First-principles data

* Ti vacancy in a stack of monoclinic ZrO2(010) between TiN(001) electrodes, electrode surface layer at interface 1, local coordination 5×N + 1×O, areal concentration 9.2×10¹³ cm⁻²: r2SCAN meta-GGA (remark: one site in one model; includes a wider rearrangement of the stack; not checked against measurements) formation energy at the electrode's Fermi level (against hcp Ti) 4.01 eV
* interstitial O in a stack of monoclinic HfO2(010) between W(110) electrodes with 5.6 more O per nm², 3.5 Å deep in the electrode from interface 1, areal density 9.4×10¹³ cm⁻²: HSE06 hybrid DFT (remark: one site in one model; includes a wider rearrangement of the stack; not checked against measurements) defect formation energy at the electrode Fermi level, referenced to O2 molecules 0.56 eV